rhombohedral BiSb₃V₆ (R3m) was studied in r2SCAN (remark: doubtful: the cell and its end members may not have kept one structure), where its energy of mixing ΔE_mix (reference states: V₃Sb₂ and V₃Bi₂, both in space group R3̄m) equals 17.49 meV/atom.

Within optB86b-vdW, rhombohedral BiSbV₃ (R3̄m) (remark: doubtful: it includes the strain energy of another functional's geometry) is found to have an energy of mixing ΔE_mix (reference states: V₃Sb₂ and V₃Bi₂, both in space group R3̄m) of 19.83 meV/atom.